DFT results

Task: estimate the rev-vdW-DF2 result for the reaction MoO(PhEt)* → Mo(PhEt)* + O* on Mo(321) precovered with 13.2 O per nm² (1.67 nm² cell, PhEt: ethylbenzene) (remark: the layer has a lower arrangement that the search missed; the barrier may be too high, as the path starts above the reactants' lowest state).
Answer: Mo-O distance in the transition state (breaking bond) 2.85 Å, magnitude of the transition state's imaginary frequency (rigid slab) 143 cm-1, net Bader charge on the adsorbate in the transition state -0.40 e and zero-point correction to the forward barrier -0.02 eV

Q: What does rev-vdW-DF2 give for the reaction MoO2* → MoO* + O* on Si-terminated Mo5Si3(110) (remark: the saddle has no imaginary mode on a rigid slab)?
A: The Mo-O distance in the transition state (breaking bond) is 3.18 Å, the net Bader charge on the adsorbate in the transition state is -0.71 e and the zero-point correction to the forward barrier is -0.01 eV.

Q: What does rev-vdW-DF2 give for O loss from MoOCl4* to give MoCl4* and O* on the Si-terminated (112) facet of tetragonal-phase MoSi2 already carrying 5.6 I adatoms per nm² (surface cell area 1.24 nm²) (remark: the barrier may be too high, as the path starts above the reactants' lowest state; the surface itself rearranges; the layer rearranges into a higher form than its reference, and a lower one may exist; the search may have missed a lower arrangement of the layer)?
A: The Mo-O distance in the transition state (breaking bond) is 3.13 Å, the magnitude of the transition state's imaginary frequency (rigid slab) is 120 cm-1, the net Bader charge on the adsorbate in the transition state is -2.08 e and the zero-point correction to the forward barrier is 0.00 eV.